We ran r²SCAN+U on Mn<sub>3</sub>Al<sub>8</sub>O<sub>18</sub> (P2/c) (remark: the magnetic order is undecided) and found that its net magnetization is 0.10 μB/atom. When RuNiLa2O6 (No. 14) is calculated with r²SCAN+U, the net magnetization is 0.00 μB/atom. When HfIBr<sub>2</sub> (Amm2) is calculated with HSEsol, the net magnetization is 0.00 μB/atom. When Cr2F5 (Imma) is calculated with r²SCAN+U (remark: the magnetic order is undecided), the net magnetization is 0.00 μB/atom. We ran DFT-r2SCAN on LuPtIn (P-62m) and found that its net magnetization is 0.00 μB/atom. When Tl<sub>2</sub>Cd<sub>3</sub>Te<sub>4</sub> (P-3m1) is calculated with r²SCAN+rVV10, the net magnetization is 0.00 μB/atom. When GdTi<sub>2</sub>Ni<sub>3</sub>Sn<sub>3</sub> (P3m1) is calculated with DFT-r2SCAN, the net magnetization is 0.00 μB/atom. We ran DFT-r2SCAN on Ir<sub>2</sub>Al<sub>3</sub>Si (Cm) and found that its net magnetization is 0.00 μB/atom. We ran r²SCAN+rVV10 on Co<sub>2</sub>PdS<sub>3</sub> (P4<sub>2</sub>/mmc) and found that its net magnetization is 0.00 μB/atom. We ran DFT-r2SCAN on VWC<sub>2</sub> (R-3m) and found that its net magnetization is 0.00 μB/atom. When K<sub>2</sub>Pt<sub>3</sub>Si<sub>2</sub>S<sub>8</sub> (C2/m) is calculated with r²SCAN+rVV10, the net magnetization is 0.00 μB/atom. When Li3ScCl6 (C2) is calculated with r²SCAN+rVV10, the net magnetization is 0.00 μB/atom. We ran DFT-r2SCAN on Ba<sub>2</sub>CuO<sub>2</sub>(OH)<sub>2</sub> (P2<sub>1</sub>/m) and found that its net magnetization is 0.00 μB/atom. We ran DFT-PBEsol on L21 Fe<sub>2</sub>CrGa and found that its net magnetization is 0.25 μB/atom. In experiments on Fe2CrGa (Fm-3m), the saturation moment per atom is 0.65 μB (L2_1). We ran r²SCAN+rVV10 on SbAs<sub>7</sub> (R3) and found that its net magnetization is 0.00 μB/atom. We ran r²SCAN+rVV10 on (Se8)(SCl2)2 (P1) and found that its net magnetization is 0.00 μB/atom. When MoCr<sub>2</sub>Co<sub>2</sub>Be<sub>18</sub> (Fd-3m) is calculated with DFT-r2SCAN (remark: the magnetic order is undecided), the net magnetization is 0.21 μB/atom. When Ruddlesden–Popper Ba<sub>3</sub>Zr<sub>2</sub>O<sub>7</sub> is calculated with DFT-r2SCAN, the net magnetization is 0.00 μB/atom. When Bi<sub>2</sub>Th<sub>3</sub>O<sub>8</sub>I<sub>2</sub> (I4mm) is calculated with r²SCAN+rVV10, the net magnetization is 0.00 μB/atom. When LaHg<sub>2</sub>MoF<sub>6</sub> (Fm-3m) is calculated with r²SCAN+U, the net magnetization is 0.00 μB/atom. When NaTl<sub>3</sub>F<sub>6</sub> (Fm-3m) is calculated with DFT-r2SCAN, the net magnetization is 0.00 μB/atom. We ran r²SCAN+rVV10 on PdAs (P63/mmc) and found that its net magnetization is 0.00 μB/atom. We ran DFT-HSE06 on Lu<sub>2</sub>Hf<sub>5</sub>O<sub>13</sub> (P1) and found that its net magnetization is 0.00 μB/atom. When NiTi<sub>3</sub>Te<sub>6</sub> (P-31c) is calculated with DFT-r2SCAN, the net magnetization is 0.02 μB/atom.